Computed values

formula  space group  case  method  remark  surface energy [J/m2]
tetragonal CaPt2Ga2(100) surface  I4/mmm  4.1 Å thick film  MS-B86bl  doubtful: it includes the strain energy of another functional's geometry  1.1
tetragonal PtAuSn4(101) surface  P4/mmm  11.4 Å thick film  DFT-PBEsol  -  0.5
rhombohedral MgHfAs2(11-20) surface  R-3m  9.5 Å thick film  r²SCAN+D3(BJ)  -  1.5
hexagonal YScPd(10-10) surface  P-62m  18.3 Å thick film  r²SCAN+SOC  doubtful: it includes the strain energy of another functional's geometry  1.3
Mg5In6Ga  Immm  (001) surface, 6.7 Å film  MACE-MPA-0 (machine-learned potential)  -  0.5
monoclinic Pt2AuAg8(001) surface  C2/m  6.1 Å thick film  PET-OMAD-S (machine-learned potential)  -  1.6
Zr2Ti4MoN7  C2/m  (001) surface, 13.5 Å film  DFT-HSE06  doubtful: it includes the strain energy of another functional's geometry  1.9
rhombohedral MgYPt4Al2(11-20) surface  R-3m  8.6 Å thick film  PET-OMat-S (machine-learned potential)  -  1.3
monoclinic Pd4AuSn(110) surface  C2/m  3.6 Å thick film  DFT-PBEsol  -  1.7
NaAlF4  Cmcm  (110) surface, 10.6 Å film  PET-MAD-S 1.6 (machine-learned potential)  -  0.7
hexagonal TiIr3(10-11) surface  P6_3/mmc  9.6 Å thick film  PET-MAD-S 1.6 (machine-learned potential)  -  3.3
K2NiF4-type Ca2SiO4(100) surface  I4/mmm  5.3 Å thick film  DFT-r2SCAN  -  1.4
tetragonal SrMg2SnSi(100) surface  I4mm  9.2 Å thick film  DFT-HSE06  doubtful: it includes the strain energy of another functional's geometry  0.8
tetragonal Zr2Ni2GeSb(110) surface  I-42d  8.4 Å thick film  HISS  doubtful: it includes the strain energy of another functional's geometry  1.8
orthorhombic InGa2P2Sb(100) surface  Imm2  8.1 Å thick film  WC  doubtful: it includes the strain energy of another functional's geometry  0.6
MgHgS2  Pna21  (100) surface, 10.6 Å film  DFT-r2SCAN  -  0.4
trigonal Sc2Ir3Zn(10-10) surface  P-3m1  11.5 Å thick film  BLYP  -  1.8
tetragonal Ru2CoCuAl2(110) surface  P4/mmm  8.2 Å thick film  MACE-MPA-0 (machine-learned potential)  -  1.8
trigonal SrLaPd2As2(11-20) surface  P-3m1  4.3 Å thick film  DFT-PBEsol  -  1.2
tetragonal Zr3Au(110) surface  P4/mmm  9.0 Å thick film  EAM (force field)  -  1.3
monoclinic Pd2Au8Ag(001) surface  C2/m  12.3 Å thick film  DFT-HSE06  doubtful: it includes the strain energy of another functional's geometry  1.2
MgPd2As  Pnma  (001) surface, 8.4 Å film  DFT-PBEsol  -  1.1
Sr4CaO5  I4/m  (001) surface, 10.1 Å film  r²SCAN+D3(BJ)  -  0.8
monoclinic Sr4Ca3Zn2(010) surface  C2/m  4.2 Å thick film  HSEsol  doubtful: it includes the strain energy of another functional's geometry  0.5
hexagonal Hf2GaN(10-10) surface  P6_3/mmc  8.3 Å thick film  DFT-PBEsol  -  2.5
hexagonal HfNiGa(10-10) surface  P-62m  5.9 Å thick film  DFT-HSE06  doubtful: it includes the strain energy of another functional's geometry  2.4
hexagonal KYO2(11-20) surface  P6_3/mmc  6.9 Å thick film  DFT (LDA)  doubtful: it includes the strain energy of another functional's geometry  1.2
BaCo2F6  P-31m  (11-20) surface, 5.3 Å film  DFT-HSE06  -  0.4
tetragonal LaIr4Ge6(001) surface  I-42m  4.5 Å thick film  r²SCAN+SOC  -  1.3
Ti2Sn  I4/mmm  (001) surface, 18.0 Å film  vdW-DF2  doubtful: it includes the strain energy of another functional's geometry  2.6
CuMoO4-III(010) surface  P-1  14.5 Å thick film  DFT-PBEsol  not the ground state  0.8
tetragonal Y4AgAl3(110) surface  P4/mmm  12.6 Å thick film  PET-MAD-S 1.6 (machine-learned potential)  -  1.2